| crystal | space group | case | theory | remark | result |
|---|---|---|---|---|---|
| TaNbAl6 | Amm2 | - | PET-OMAD-S (machine-learned potential) | - | enthalpy of formation -0.37 eV/atom |
| Ba2Lu2O5 | C2/m | - | DFT-LDA | doubtful: it includes the strain energy of another functional's geometry | enthalpy of formation -3.33 eV/atom |
| GaHg2RbTe4 | I222 | in the RbHg2InTe4 lattice | DFT (PBEsol) | - | electron band mass 0.20 mₑ |
| NiPtTi2Si2 | R3m | under uniaxial strain of +1.2% in the [11-20] direction | WC | - | theoretical Eg^dir 1.222 eV |
| Hg2MgSTe2 | Cm | 1.5 GPa | PET-OMAD-S (machine-learned potential) | - | average volume per atom 29.6 Å^3/atom |
| AlAgMo2O8 | P-3m1 | on the lattice of ScAgMo2O8 | HSE06 hybrid DFT | - | electron band mass 2.23 mₑ |
| Pd5Y2Si2 | P4/mmm | - | r2SCAN+rVV10 | - | mean density of states in a window of roughly ±0.2 eV centred on EF 0.311 states/eV per atom |
| WPd7 | I4/mmm | at 1.5 GPa | r2SCAN meta-GGA | - | lattice parameter a 3.923 angstrom; c-axis lattice parameter 15.46 angstrom; theoretical density 12.97 g/cm3; mean NN distance 2.717 angstrom; minimum first-shell coordination distance d_min of Pd 2.698 angstrom; longest Pd bond length in the first coordination shell 2.833 angstrom |